Sr4O(SeO3)Se2 [No. 6] by r2SCAN meta-GGA (remark: signs depend on the cell's orientation) => piezoelectric strain tensor component d11 -3.7 pC/N, piezoelectric strain tensor component d12 1.4 pC/N, piezoelectric strain tensor component d13 0.0 pC/N, piezoelectric strain tensor component d15 1.4 pC/N, piezoelectric strain tensor component d24 -5.7 pC/N, piezoelectric strain tensor component d26 0.8 pC/N